DFT results

Within r2SCAN, a Zn atom (bonded to 4 O; 3.91 Å from the defect) at interstitial H (charge -1; as a hydroxyl; nearest metals Zn at 2.4 Å, Ga at 2.6 Å, Zn at 2.6 Å, Ga at 2.6 Å and Zn at 3.0 Å) in Ga-Zn-O in the amorphous phase (Ga:Zn at. ratio 1:2) (remark: such values missed their lab check; a learned potential made the glass; metals trap two of the electrons, and in HSE06 such forms are almost never as stable as charge +1) is found to have a C_Q (e²qQ/h) of ⁶⁷Zn of 39.8 MHz and an EFG tensor asymmetry of 0.15. A surface In atom (bonded to 2 As, and to 2 O of the adsorbate; 0.7 Å below the adsorbate-free surface's top heavy atom) beside intact adsorbed RuO4 on bare In0.5Ga0.5As(110) (coverage 0.69 per nm²) was studied in r2SCAN ΔSCF on r2SCAN+rVV10 geometries (remark: its lab check passed, but had no case like this; the alloy is an ordered stand-in; its calibration, in a metal, may not carry over; a bond of the surface opens), where its In 3d5/2 BE (vs. E$_{vac}$ of the adsorbate-free surface, one-point calibration to experiment) equals 449.46 eV. Within HSE06, an oxygen divacancy ($\mathrm{V_{O}}$–$\mathrm{V_{O}}$) in rutile GeO$_{2}$ (charge +1, spin 1/2, about C2h symmetry, nucleus: Ge with 4 O at 1.86 to 1.97 Å, with the most spin, mean of 2 alike) (remark: the isotropic part lacks core polarization) is found to have a ⁷³Ge Fermi contact hyperfine interaction of -584 MHz and a uniaxial part (A∥ − A$_{iso}$)/2 of the Ge-73 hyperfine tensor of -7.57 MHz. surface-bound Al(CH$_{3}$)$_{3}$ on aluminum-terminated NiAl(100) was studied in rev-vdW-DF2 (remark: this method missed its lab check on binding energies; some starts fell apart, so it may be short-lived), where its adsorption Gibbs free energy ΔG$_{ads}$(T, p) at T = 200 °C and p = 10 Pa, harmonic approximation equals -0.04 eV, its adsorption Gibbs free energy ΔG$_{ads}$(T, p) at T = 300 °C and p = 10 Pa, harmonic approximation equals 0.25 eV and its adsorption Gibbs free energy ΔG$_{ads}$(T, p) at T = 400 °C and p = 10 Pa, harmonic approximation equals 0.53 eV. Within r2SCAN+rVV10, the band of the rock of CH2 bonded to C and Mo (mixed with the rock of CH3 bonded to C; one mode per cell) at the reacting site after the step O-MoCl4* + BEt3 → O-MoEtCl3* + BEt2Cl (earlier: MoCl5 binds at O-H and loses Cl as HCl) on alpha-cristobalite SiO$_{2}$ (101) surface carrying 4.9 × 10¹⁴ single silanols/cm² (simulation cell of 1.6 nm²) (remark: such values missed their lab check in r2SCAN+rVV10; the product may have lower forms) is found to have a vibrational frequency in the harmonic approximation of 773 cm⁻¹ and an ω$_{harm}$ (D in place of H) of 568 cm⁻¹. a regular Si-N bond near the interface of nitrided SiO$_{2}$ on the polar faces of 4H-SiC (0.3 Å into the amorphous SiO2 from interface 1, the Si face, (0001), of 4H-SiC against nitrided SiO2, total charge 0, reaction: among the atoms of Si-N + HCl, a step that breaks Si-C and Cl-H and forms Si-Cl, Si-C and N-H) was studied in RPBE + transition-state theory with a kT/h prefactor (remark: one path at one site in one model; a more direct path may be much lower; more than one step, with one saddle converged; not checked against measurements), where its decadic logarithm of the ZPVE-corrected rate constant of the reverse reaction in s⁻¹ at 125 °C equals -9.8 and its decadic logarithm of the ZPVE-corrected rate constant of the reverse reaction in s⁻¹ at 400 °C equals -0.3. Within r2SCAN+rVV10, a surface Ta atom (bonded to 10 Ta, and to 2 O of the adsorbate; 0.1 Å above the adsorbate-free surface's top heavy atom) beside intact adsorbed HCOOH on Ta(110) (clean surface) (surface concentration Γ = 0.81 nm⁻²) is found to have a minimum bond distance r$_{min}$(Ta–Ta) of 2.80 angstrom, a max. Ta-Ta bond distance of 3.41 angstrom, a length of the shortest tantalum–oxygen bond to the adsorbate of 2.23 angstrom and a d$_{max}$(Ta–O_ads) of 2.45 angstrom. Within PW6B95-D3(BJ)//ωB97X-D3(BJ), the gas-phase protolysis Ir(acac)(cod) + CH3CH(CH3)OH → Ir(CH3CH(CH3)O)(cod) + Hacac (Hacac: acetylacetone (enol), acac: acetylacetonate, cod: 1,5-cyclooctadiene) (remark: the same calculation in ωB97M-V missed its lab check on transition metals' reaction enthalpies) is found to have a ΔH$_{r}$(T = 298 K) of 132.4 kJ/mol. Within r2SCAN, a B–Li defect pair ($\mathrm{B_{Mg}}$–$\mathrm{Li_{Mg}}$) in periclase (MgO) (q = 0) (remark: such values missed their lab check) is found to have a mean initial-state O 1s binding energy shift of 2 atoms at 1.4 Å from the defect centre, relative to the pristine crystal of 1.50 eV, an initial-state O 1s core-level shift ΔE$_{B}$ with respect to the perfect crystal for the atom at 2.2 Å from the defect centre of -0.23 eV, an initial-state O 1s core-level shift ΔE$_{B}$ with respect to the perfect crystal for the atom at 2.4 Å from the defect centre of 1.67 eV, an initial-state O 1s core-level shift ΔE$_{B}$ with respect to the perfect crystal for the atom at 2.6 Å from the defect centre of -0.36 eV, a mean initial-state O 1s binding energy shift of 2 atoms at 2.9 Å from the defect centre, relative to the pristine crystal of -0.22 eV and an initial-state O 1s core-level shift ΔE$_{B}$ with respect to the perfect crystal for the atom at 3.2 Å from the defect centre of -0.80 eV. Within HSE06 + one-dimensional multiphonon theory, a C–Cl defect pair ($\mathrm{C_{Si}}$–$\mathrm{Cl_{i}}$) in diamond cubic Si (total spin moment of 0 μB in the +1 charge state and 1 μB in the 0 charge state) (remark: from an extrapolated curve; near or past the s-wave limit, so it only shows fast capture; such values missed their lab check badly, and real capture can be far faster) is found to have a direct multiphonon electron capture cross-section at 300 K, charge state +1 of 7.7e-13 cm², a direct multiphonon electron capture cross-section at 150 K, charge state +1 of 1.4e-12 cm², a direct multiphonon electron capture cross-section at 450 K, charge state +1 of 5.2e-13 cm², an electron capture coefficient C$_{n}$ at 300 K by direct multiphonon capture, initial charge state +1 of 1.6e-05 cm³/s and a thermal activation energy of σ$_{n}$ near 300 K, electron capture at q = +1 of -0.02 eV. hydrolytic Si–O scission aided by H$_{3}$PO$_{4}$(aq) in the Si(CH$_{3}$)$_{2}$F-OSiH$_{3}$ cluster representing a low-k SiCOH dielectric (3 added explicit waters, c(etchant) = 1 mol/L, along the associative path) was studied in LC-ωPBE-D3(BJ)/SMD//B3LYP-D4 (remark: this method missed its lab check), where its G(reactant complex) − G(separated reactants) at 25 °C equals 29.0 kJ/mol, its Gibbs free energy of the first transition state (Si-O bond formation) relative to the separated reactants at 25 °C equals 66.0 kJ/mol, its ΔG$_{IM}$ relative to the sum of the isolated reactants (adduct intermediate, T = 25 °C) equals 62.0 kJ/mol, its Gibbs free energy of TS2 (Si–O bond cleavage with 2 H transfers) relative to the separated reactants at 25 °C equals 86.0 kJ/mol and its relative Gibbs energy of the post-reaction complex (25 °C, separated reactants as zero) equals 36.5 kJ/mol. A Zn atom (bonded to 4 O; 3.79 Å from the defect) at interstitial H (charge -1; as a hydroxyl; nearest metals In at 2.4 Å, Zn at 2.5 Å, Zn at 2.5 Å, In at 2.6 Å and Zn at 3.4 Å) in In-Zn-O in the amorphous phase (In:Zn at. ratio 1:2) was studied in LAK on r2SCAN geometries (remark: such values missed their lab check; a learned potential made the glass; it may ionize in a larger cell; metals trap two of the electrons, and in HSE06 such forms are almost never as stable as charge +1), where its C_Q (e²qQ/h) of ⁶⁷Zn equals 18.2 MHz.